DFT results

am-InGaZnO₄ with a surface OH concentration of 6.9 per nm², surface Ga atom (bonded to 3 O, and to N of the adsorbate; 1.1 Å below the adsorbate-free surface's top heavy atom) beside reacted SiH2(NEt2)2 (turned into C8H23N2Si (with H from the slab, on Ga and O)), coverage = 0.43/nm2 by r2SCAN ΔSCF on r2SCAN+rVV10 geometries (remark: its lab check passed, but had no case like this; one small patch, and a learned potential made the glass; the surface is metastable, as it has a lower form; its calibration, in a metal, may not carry over; other products may be lower) → core-level Ga 2p3/2 binding energy (from the vacuum level of the adsorbate-free surface, calibrated to one measured line) 1122.18 eV
pristine Ta(110), Ga atom (in C2H5Ga; bonded to C, and to 3 Ta of the surface) of reacted GaEt3 (split into C2H5Ga (on Ta), C2H5 (on Ta), C2H4 (on Ta) and H (on Ta)), coverage = 0.81/nm2 by PBEsol ΔSCF on r2SCAN+rVV10 geometries (remark: its lab check passed, but had no case like this; its calibration, in a metal, may not carry over; other products may be lower) → core-level Ga 2p3/2 binding energy (from the Fermi level, calibrated to one measured line) 1115.94 eV
bare β-Ga2O3(010), surface Ga atom (bonded to 5 O; 1.8 Å below the adsorbate-free surface's top heavy atom) beside reacted WF6 (split into F5W (on Ga and O) and F (on Ga)), coverage 0.73 per nm² by PBEsol ΔSCF on r2SCAN+rVV10 geometries (remark: its lab check passed, but had no case like this; the surface is metastable, as it has a lower form; its calibration, in a metal, may not carry over; other products may be lower) → core-level Ga 2p3/2 binding energy (from the vacuum level of the adsorbate-free surface, calibrated to one measured line) 1123.26 eV
clean In₀.₅Ga₀.₅As(110), surface Ga atom (bonded to 3 As, and to Cl of the adsorbate; 0.7 Å below the adsorbate-free surface's top heavy atom) beside intact adsorbed Cl2, coverage = 0.69/nm2 by r2SCAN ΔSCF on r2SCAN+rVV10 geometries (remark: its lab check passed, but had no case like this; the alloy is an ordered stand-in; its calibration, in a metal, may not carry over; at best metastable, as a reacted form is lower) → core-level Ga 2p3/2 binding energy (from the vacuum level of the adsorbate-free surface, calibrated to one measured line) 1122.05 eV
clean GaN(101̄0), surface Ga atom (bonded to 3 N, and to N of the adsorbate; 0.1 Å below the adsorbate-free surface's top heavy atom; one of 2 alike) beside intact adsorbed N2H4, coverage = 1.01/nm2 by HSE06 ΔSCF on r2SCAN+rVV10 geometries (remark: its lab check passed, but had no case like this; its calibration, in a metal, may not carry over) → core-level Ga 2p3/2 binding energy (from the vacuum level of the adsorbate-free surface, calibrated to one measured line) 1121.97 eV
bare GaAs(110), surface Ga atom (bonded to 3 As, and to Cl of the adsorbate; 0.3 Å below the adsorbate-free surface's top heavy atom) beside the adsorbed product of the step TiCl4 → TiCl3* + Cl*, coverage 0.74 per nm² by r2SCAN ΔSCF on r2SCAN+rVV10 geometries (remark: its lab check passed, but had no case like this; its calibration, in a metal, may not carry over; the product may have lower forms) → core-level Ga 2p3/2 binding energy (from the vacuum level of the adsorbate-free surface, calibrated to one measured line) 1121.95 eV
bare Ge(100), with buckled dimers (p(2×2)), Ga atom (bonded to 3 C, and to Ge of the surface) of intact adsorbed GaEt3, coverage 0.78 per nm² by PBEsol ΔSCF on r2SCAN+rVV10 geometries (remark: its lab check passed, but had no case like this; its calibration, in a metal, may not carry over; at best metastable, as a reacted form is lower) → core-level Ga 2p3/2 binding energy (from the vacuum level of the adsorbate-free surface, calibrated to one measured line) 1120.39 eV